Computed values

1. amorphous Al$_2$O$_3$ with a surface fluorine density of 7.2 nm⁻², surface Al atom (bonded to F and 2 O, and to F of the adsorbate; 1.0 Å below the adsorbate-free surface's top heavy atom) beside intact adsorbed SiF4, adsorption density 0.90 nm⁻²: PBEsol ΔSCF on r2SCAN+rVV10 geometries (remark: its lab check passed, but had no case like this; one small patch, and a learned potential made the glass; the surface is metastable, as it has a lower form; its calibration, in a metal, may not carry over; at best metastable, as a reacted form is lower; a bond of the surface opens) BE(Al 2p3/2) relative to E$_{vac}$ of the surface prior to adsorption (single-line experimental calibration) 81.23 eV